Calculations on TiHBr3 on Al-terminated gamma-TiAl(110) with r2SCAN+rVV10//rev-vdW-DF2 (remark: the same calculation in rev-vdW-DF2 missed its lab check; the slab's lower magnetic state isn't used) yield an E_f [reference phases: Ti(s), HBr(g), H2(g)] of -6.52 eV.